Q: What does PET-OMat-S (machine-learned potential) give for CCr₂N₂Zr in No. 107 (under biaxial strain of -3.6% in the (001) plane, other dimensions fixed)?
A: The E_strained − E_unstrained is 44.29 meV atom⁻¹ and the mean biaxial stress (tension positive) is -21.07 GPa.

Q: What does GGA-PBEsol give for CoNi₂PtSi₄ in No. 6 (uniaxially strained by +1.6% along [010])?
A: The lattice parameter along the a axis is 5.169 Å, the cell parameter along the b axis is 3.412 Å, the cell parameter along the c axis is 5.681 Å, the theoretical density is 8.017 g/cm3, the average nearest-neighbour interatomic distance is 2.290 Å and the minimum first-shell distance around Si is 2.224 Å.